First-principles data

InTe (P63/mmc), sheet, 1 layer by r²SCAN+rVV10 → formation energy from the elements -0.38 eV atom⁻¹
C54 titanium digermanide, (001) surface, film thickness 11.0 Å by MACE-MPA-0 (machine-learned potential) → E_surf 1.42 J m⁻²
SnGeS4 (No. 82) by DFT (PBEsol) → formation energy from the elements -0.34 eV atom⁻¹
CoPd (No. 166), (11-20) surface, film thickness 4.0 Å by CHGNet 0.3.0 (machine-learned potential) → E_surf 1.40 J m⁻²
TiPtSi (No. 62), substitutional In impurity at the Si site, substituted fraction x = 1/8 by PET-MAD-S 1.6 (machine-learned potential) → ΔE_sub 2.09 eV
ThHfPd6 (No. 194) by MACE-MPA-0 (machine-learned potential) → incompressibility 165 GPa
4H-ZnS (P63mc), neutral Zn interstitial, 32-atom cell by DFT (PBEsol) → calculated widest gap in the density of states around EF 0.862 eV, calculated ε(lowest unoccupied) − ε(highest occupied) 0.150 eV [expt.: undoped ZnS (4H, P63mc): band gap = 3.85 eV]
ZrTa2C3 (No. 164), neutral Ta antisite on the Zr site, 24-atom supercell, elemental reference states by DFT (LDA) (remark: doubtful: it includes the strain energy of another functional's geometry) → defect formation enthalpy ΔHf 0.87 eV
SiS2-type beryllium bromide, neutral Be-site vacancy, Be-rich case, periodic cell with 30 atoms by PET-OMat-S+D3(BJ) (machine-learned potential) → defect formation enthalpy ΔHf 4.26 eV
MnFe (P4/mmm), (110) surface, 8.6 Å film by MEAM (force field) → E_surf 1.94 J m⁻²
TaC (tantalum carbide), (11-20)-oriented film, ~8 Å thick by AM05 → work function Φ 3.51 eV
CsKSe (No. 216) by DFT (PBEsol) → incompressibility 15 GPa